Simulation summary

BrClCuLi4N (Imm2), ε_biax = -0.5% in the (010) plane by HSE06 => calculated E_g^dir 2.383 eV
GeN2Sn (I-42d) by r2SCAN => density of states N(E) averaged over approximately E_F ± 0.2 eV 0.043 states/eV per atom
LaAuGa2Al4 (P4/mmm) by PBEsol => density of states N(E) averaged over approximately E_F ± 0.2 eV 0.244 states/eV per atom, G_H 42.28 GPa, isotropic Young's modulus in the Voigt–Reuss–Hill (VRH) scheme 109.7 GPa, single-crystal elastic constant C11 122.1 GPa, single-crystal elastic constant C12 69.23 GPa, single-crystal elastic constant C13 71.05 GPa
FeNi4 (Immm) by PET-OMat-S (machine-learned potential) (remark: without LO-TO splitting) => top zone-centre optical mode 269 cm^-1
SiTaZn2 (P4/mmm) by optB88-vdW => V/N 15.0 Å^3/atom
InLaMgZn (F-43m) by r2SCAN => mass density 5.814 g/cm^3, average distance from each atom to its closest neighbor 3.170 Å, unit-cell edge length a 7.321 Å, mean distance between the magnesium site and the 8 closest atoms 3.170 Å
AlCuInLiTe4 (I-4) by HSEsol => calculated E_g^dir 2.028 eV
LaSc3Se4O4 (C2) by MACE-MPA-0 (machine-learned potential) (remark: doubtful: the cell and its end members may not have kept one structure) => enthalpy of mixing ΔH_mix from the Cmce end members ScSeO and LaSeO 18.65 meV per atom